Calculated properties

Within LDA (VWN), Co₂Sn₃Pb intermetallic (Pn3̄m, no. 224) (remark: doubtful) is found to have an electronic density of states near the Fermi level (within about 0.4 eV) of 0.710 states/eV per atom.

Within SG4, MgY2Zn2Cd2 (P-1) is found to have an electronic density of states near the Fermi level (within about 0.4 eV) of 0.600 states/eV per atom.

Within LDA, the niobium aluminum nitride Nb₃AlN₂ (P6₃/mmc, no. 194) ((0001) plane strained biaxially by -3%, remaining dimensions unchanged) is found to have an electronic density of states near the Fermi level (within about 0.4 eV) of 0.628 states/eV per atom.

the silver copper oxide Ag₂Cu₂O₃ (I4₁/amd, no. 141) was studied in PBEsol (remark: doubtful), where its electronic density of states near the Fermi level (within about 0.4 eV) equals 0.422 states/eV per atom and its largest local spin magnetic moment μ_spin equals 0.146 Bohr magnetons.

Within r2SCAN, Ta₃Ti₃WIr₅ intermetallic (Cmm2, no. 35) is found to have an electronic density of states near the Fermi level (within about 0.4 eV) of 0.606 states/eV per atom.

Within r2SCAN+rVV10, CrCoPt6 (P4mm) (+2% biaxial strain in the (001) plane) is found to have an electronic density of states near the Fermi level (within about 0.4 eV) of 1.005 states/eV per atom and a largest local spin magnetic moment μ_spin of 3.263 Bohr magnetons.

Pu₃Sn intermetallic (P4mm, no. 99) (biaxially strained by +1.5% in the (100) plane) was studied in HSE03 (remark: doubtful: the cells may be in different spin or electronic states, so their differences needn't come from the stated change), where its electronic density of states near the Fermi level (within about 0.4 eV) equals 0.720 states/eV per atom.

Ni3PdAu4Bi8 (P-3m1) was studied in r2SCAN, where its electronic density of states near the Fermi level (within about 0.4 eV) equals 0.456 states/eV per atom.

Within PBEsol, W2NiPt (Pmmm) is found to have an electronic density of states near the Fermi level (within about 0.4 eV) of 0.773 states/eV per atom.

Within PBEsol, In₃Ga₃N₃PAs₂ (P1, no. 1) (at a pressure of 4.5 GPa) is found to have an electronic density of states near the Fermi level (within about 0.4 eV) of 0.185 states/eV per atom.

Within HSE06, NTe (Cmcm) (started as Cmcm) is found to have an electronic density of states near the Fermi level (within about 0.4 eV) of 0.176 states/eV per atom.

Sn₄Ta₄TeSe₃ (I4mm, no. 107) was studied in r2SCAN+D3(BJ), where its electronic density of states near the Fermi level (within about 0.4 eV) equals 0.398 states/eV per atom.

Ga (gallium) (R3̄m, no. 166) (biaxially strained by -1.5% in the (0001) plane) was studied in PBEsol, where its electronic density of states near the Fermi level (within about 0.4 eV) equals 0.264 states/eV per atom and its average in-plane normal stress (+ tensile, − compressive) equals -1.841 GPa.

Within r2SCAN-L, MgZr₂Pt₄Zn intermetallic (R3m, no. 160) (25% unlike-species pairs, R3m ordering) is found to have an electronic density of states near the Fermi level (within about 0.4 eV) of 0.522 states/eV per atom.

HfZr₂PdNi₃Sb₄ (Pm, no. 6) (biaxially strained by +0.8% in the (001) plane) was studied in r2SCAN-L, where its electronic density of states near the Fermi level (within about 0.4 eV) equals 0.474 states/eV per atom.

the tungsten titanium sulfide W₃TiS₈ (P6̄m2, no. 187) was studied in LDA, where its electronic density of states near the Fermi level (within about 0.4 eV) equals 0.152 states/eV per atom.

Within r2SCAN, CuInSn intermetallic (P4/nmm, no. 129) is found to have an electronic density of states near the Fermi level (within about 0.4 eV) of 0.332 states/eV per atom and a ΔE relative to the P42/mmc configuration of 5.397 meV/atom.

Within vdW-DF2, VSb₃S₈ (R3̄m, no. 166) (fixed VSb₃Se₈ cell) is found to have an electronic density of states near the Fermi level (within about 0.4 eV) of 0.575 states/eV per atom, a spin polarisation of the electronic states near the Fermi level of 1.39 % and a largest local spin magnetic moment μ_spin of 0.323 Bohr magnetons.

Within TM, CrPt₃ intermetallic (I4/mmm, no. 139) (up-up-down-down spin configuration) is found to have an electronic density of states near the Fermi level (within about 0.4 eV) of 1.001 states/eV per atom, a largest local spin magnetic moment μ_spin of 2.431 Bohr magnetons and an E − E(FM start) of -43.50 meV per Cr atom. Measurements on CrPt3 (Pm-3m) find an ordered moment of 2.22 μB (for Cr, 300 K, ordered alloy).

Within MS2, AuNi2Sn3 (P63/mmc) is found to have an electronic density of states near the Fermi level (within about 0.4 eV) of 0.429 states/eV per atom.

the cobalt nickel titanium silicide Co₆NiTi₂Si₂ (P3m1, no. 156) was studied in r2SCAN, where its electronic density of states near the Fermi level (within about 0.4 eV) equals 0.907 states/eV per atom.

Within PBEsol, the barium strontium iron oxide Ba₂SrFe₃O₉ (P3̄m1, no. 164) (+0.75% [112̄0]/[11̄00] shear strain) is found to have an electronic density of states near the Fermi level (within about 0.4 eV) of 0.245 states/eV per atom, a spin polarisation of the electronic states near the Fermi level of -28.09 %, a largest local spin magnetic moment μ_spin of 2.761 Bohr magnetons, an energy relative to the unstrained structure of 0.213 meV/atom and a shear stress τ of 0.796 GPa.

CrFeB4 (P6/mmm) was studied in r2SCAN (remark: doubtful: it relaxed to a cell whose proportions differ from the given one's by over 8%), where its electronic density of states near the Fermi level (within about 0.4 eV) equals 0.404 states/eV per atom, its spin polarisation of the electronic states near the Fermi level equals 8.40 % and its largest local spin magnetic moment μ_spin equals 2.902 Bohr magnetons.

Within vdW-DF, C₃Te₂ (Cmce, no. 64) (at a pressure of 8 GPa) is found to have an electronic density of states near the Fermi level (within about 0.4 eV) of 0.395 states/eV per atom.